DFT results

We ran r2SCAN+rVV10 on the band of the Si-O stretch of OH bonded to Hf and Si (one mode per cell) at the reacting site after the step O-HfCl3* + HCOOH → O-HfCl2(O2CH)* + HCl (earlier: HfCl4 binds at O-H and loses Cl as HCl) on SiO2(101) (α-cristobalite, 4.9 single silanols/nm²) (1.6 nm² supercell) (remark: not checked against measurements; the product may have lower forms) and found that its infrared intensity per cell for polarization perpendicular to the surface is 41 km/mol.
We ran GGA-PBEsol on the band of the umbrella of CH3 bonded to Si (3 modes per cell) at the reacting site after the step N-H* + SiMe3(NMe2) → N-SiMe3* + HNMe2 on β-Si3N4(10-10) with 4.5 NH2 and 4.5 NH per nm² (1.3 nm² cell) (remark: not checked against measurements; the product may have lower forms) and found that its infrared intensity per cell for polarization perpendicular to the surface is 29 km/mol.
We ran r2SCAN+rVV10 on the band of the skeletal bend at N bonded to two C, Hf and Si (mixed with the skeletal bend at Si bonded to N and three Si; Hf-N stretch of N bonded to two C, Hf and Si; one mode per cell) at the reacting site after the step HfCp(NMe2)3 → Hf(C5H5)(NMe2)2* + NMe2* on bare Si(100), with buckled dimers (p(2×2)) (1.2 nm² cell) (remark: not checked against measurements; the product may have lower forms) and found that its infrared intensity per cell for polarization perpendicular to the surface is 0.3 km/mol.